DFT results

With RPBE, we obtain for Ta(110) with 25% of its top-layer atoms replaced by Ga (remark: the added element's arrangement is assumed) a work function φ of 4.24 eV.
Calculations on the reaction SiH2CH3* + H* → SiH2* + CH4(g) (elimination from an adsorbed fragment; the group's CH3 leaves with the other site's H) at two bonded surface atoms (Si-SiH2CH3 and Si-H) on otherwise H-covered Si(110) (1.25 nm² cell) with HSE06-D3(BJ)//r²SCAN+rVV10 (remark: not checked against measurements) yield a reaction energy (to the separated products, at the best site found) of 1.49 eV.
Calculations on trisilylamine adsorbed on bare Si0.5Ge0.5(100), with buckled dimers (p(2×2)) (coverage 0.82 per nm², intact) with r²SCAN+rVV10 (remark: one random arrangement of the alloy; at best metastable, as a reacted form is lower in r2SCAN+rVV10) yield a shortest bond from adsorbate N to surface Si of 1.97 Å, a largest-magnitude change in Si-N bond length on adsorption (signed) of 0.107 Å and a largest-magnitude change in Si-H bond length on adsorption (signed) of -0.015 Å.
With LAK ΔSCF on r²SCAN geometries, we obtain for an O atom (neighbours Ga at 1.90 Å (which has 4 O), Zn at 2.05 Å (4 O), In at 2.16 Å (5 O), In at 2.30 Å (6 O)) in InGaZnO4 in the amorphous phase (quenched sample no. 3, free of defects) (remark: not checked against measurements; a learned potential made the glass) an EB(O 1s) − ⟨EB(O 1s, defect-free film)⟩ of 0.29 eV.